DFT results

cubic boron arsenide (F-43m, cubic), P-for-B substitution (P_B), defect charge +1, spin moment 1 μB, 1×10²⁰ defects per cm³, phonon-electron scattering not included; PBEsol (partly with r2SCAN force constants) + T-matrix and Boltzmann transport (remark: the same calculation in r2SCAN missed its lab check on dopants that give free carriers; leaves out scattering by the defect's spin or reorientation; rough, as its electronic state depends on the k-points); κ_lat(200 K) 171 W m⁻¹ K⁻¹; κ_lat(400 K) 118 W m⁻¹ K⁻¹; κ_lat(600 K) 94.9 W m⁻¹ K⁻¹
α-Al2O3 (R-3c), Hf on Al's site, charge +1, no free-carrier scattering, 1e20 defects/cm³, averaged over directions; r2SCAN + T-matrix and Boltzmann transport (remark: this method missed its lab check on dopants that give free carriers; the defect's scattering is probably a little low; may not be converged in the phonon mesh); κ_lat(200 K) 40.3 W m⁻¹ K⁻¹; κ_lat(400 K) 20.2 W m⁻¹ K⁻¹; κ_lat(600 K) 14.1 W m⁻¹ K⁻¹